Computed values

DFT-r2SCAN gives trigonal TiMoTaO6 (space group P-31c) (uniaxially strained by -3% along [11-20]) a net spin moment of 0.33 μB/atom.
optB88-vdW gives rhombohedral Fe2Cr3O8 (space group R3m) a net spin moment of 0.40 μB/atom.